Computed values

We ran optB88-vdW//rev-vdW-DF2 on the reaction Hf(N(CH3)2)2(NH2)(Cp)* → Hf(HN(CH3)2)(N(CH3)2)Cp(NH)* on Hf/N-terminated HfN(100) (remark: this method puts whole depositions too far uphill) and found that its reaction energy with each species adsorbed separately is 0.95 eV.
We ran transition-state theory on RPBE//r2SCAN+rVV10 on the etch step (*O)3SiF + H2O(g) → (*O)2SiF(OH) + *OH (H2O breaking the Si-O back bond) on α-cristobalite SiO$_{2}$(101) with 4.9 NH$_{2}$ per nm² (1.63 nm² slab model) (remark: r2SCAN+rVV10 missed its lab check on barriers; the surface is metastable, as it has a lower form) and found that its log10 of the forward rate per vacant site (s⁻¹) from the gas at a reactant partial pressure of 1 Torr and 25 °C is -21.2, its log10 of the forward rate per vacant site (s⁻¹) from the gas at a reactant partial pressure of 1 Torr and 250 °C is -11.5, its log10 of the forward rate per vacant site (s⁻¹) from the gas at a reactant partial pressure of 1 Torr and 600 °C is -6.2 and its log10 of the rate constant in s⁻¹ for reaction from the adsorbed state at 25 °C is -13.4.
We ran harmonic transition-state theory on optB88-vdW//rev-vdW-DF2 on the reaction SiHI3* → SiHI2* + I* on Si/Ti-terminated C54-TiSi2(131) (axes a < b < c) (remark: the same calculation in rev-vdW-DF2 missed its lab check on barriers; it probably has a faster way to split; further bonds break past the saddle) and found that its log10(k$_{1}$/s⁻¹), forward step, T = 200 °C is 12.3, its log10(k$_{1}$/s⁻¹), forward step, T = 300 °C is 12.3, its log10(k$_{1}$/s⁻¹), forward step, T = 400 °C is 12.4, its lg(k$_{rev}$/s⁻¹) at 300 °C, site-normalised, unit coverages is 3.4 and its log10 of the reaction probability per gas-surface collision at 300 °C is 0.0.
We ran r2SCAN+rVV10 on CF2 adsorbed on bare Re(0001) (coverage 0.95 per nm², reacted: split into CF (on Re) and F (on Re), 1 C-F bond opened) (remark: this method missed its lab check; other products may be lower) and found that its reactive chemisorption energy, gas-phase reference (negative = exothermic) is -4.30 eV.